DFT results

Within r2SCAN+rVV10, a free-standing (110) slab of cubic (Fm-3m) HfO2 with 8 cation layers (H2O uptake: 2 per 36 Å² per face) (remark: not checked against measurements; the film left that phase as it relaxed, and what it became depends on the search) is found to have an average bond length in cation layer 1 from the surface (averaged over both surfaces) of 2.102 Å, an average bond length in cation layer 2 from the surface (averaged over both surfaces) of 2.121 Å, an average bond length in cation layer 3 from the surface (averaged over both surfaces) of 2.121 Å and an average bond length in cation layer 4 from the surface (averaged over both surfaces) of 2.123 Å.
a free-standing (001) slab of tetragonal (P42/nmc) Hf0.5Zr0.5O2 with 6 cation layers (indexed on a 3.6 × 3.6 × 5.2 Å cell, Hf and Zr in alternate planes, with 1 × (3 O replaced by 2 N) on each face per 26 Å² cell) was studied in r2SCAN+rVV10 (remark: not checked against measurements; the film left that phase as it relaxed, and what it became depends on the search), where its average bond length in cation layer 1 from the surface (averaged over both surfaces) equals 2.078 Å, its average bond length in cation layer 2 from the surface (averaged over both surfaces) equals 2.133 Å and its average bond length in cation layer 3 from the surface (averaged over both surfaces) equals 2.140 Å.